DFT results

Task: estimate the DFT (PBEsol) result for a (110)-oriented surface of zincblende LiCl (3.8 Å slab).
Answer: electron affinity 1.77 eV

Q: What does rVV10 give for an isolated sheet of LuOBr (R-3m, rhombohedral) (number of layers: 2)?
A: The electron affinity is 3.51 eV.

Task: estimate the HSE06 hybrid DFT result for a (110)-oriented surface of Ge2STe (P2_1/m, monoclinic) (16.4 Å slab).
Answer: electron affinity 4.09 eV

Task: estimate the GAM result for a (110)-oriented surface of wolframite-type NbScO4 (P2/c, monoclinic) (11.0 Å slab).
Answer: electron affinity 3.41 eV

Q: What does r2SCAN+D3(BJ) give for the (11-20) surface of Li3CuCl4 (R3m) (9.5 Å film)?
A: The electron affinity is 2.28 eV.

Task: estimate the r2SCAN+rVV10 result for a (11-20)-oriented surface of AlIn3As4 (P3m1, trigonal) (8.4 Å slab).
Answer: electron affinity 3.83 eV

Task: estimate the r2SCAN meta-GGA result for a (001)-oriented surface of Ag2TeO3 (P2_1/c, monoclinic) (3.6 Å slab).
Answer: electron affinity 2.59 eV

Task: estimate the DFT (PBEsol) result for a sheet of HfSSe.
Answer: electron affinity 5.11 eV

Q: What does AM05 give for the (010) surface of Cd4HgS4Se (Cm) (8.3 Å film)?
A: The electron affinity is 4.14 eV.

Task: estimate the HSE06+D3 result for an isolated sheet of SiSbSe3 (R-3, rhombohedral) (number of layers: 2).
Answer: electron affinity 4.15 eV

Task: estimate the DFT (PBEsol) result for a (110)-oriented surface of TaKO3 (C2/c, monoclinic) (7.8 Å slab).
Answer: electron affinity 1.74 eV

Task: estimate the r2SCAN meta-GGA result for a (010)-oriented surface of Bi2MgO4 (C2/m, monoclinic) (6.7 Å slab).
Answer: electron affinity 2.88 eV

Task: estimate the r2SCAN+rVV10 result for a (001)-oriented surface of CoPS (P2_1/c, monoclinic) (13.3 Å slab).
Answer: electron affinity 5.00 eV

Q: What does HSE06 hybrid DFT give for a (100)-oriented surface of PtSnO4 (Cmmm, orthorhombic) (16.3 Å slab)?
A: The electron affinity is 6.93 eV.

Task: estimate the HSE06+D3(BJ) result for a sheet of USeO5 (P21/m) (2 layers).
Answer: electron affinity 3.91 eV

Task: estimate the DFT (PBEsol) result for a (100)-oriented surface of MgSeO4 (I-4, tetragonal) (13.5 Å slab).
Answer: electron affinity 5.01 eV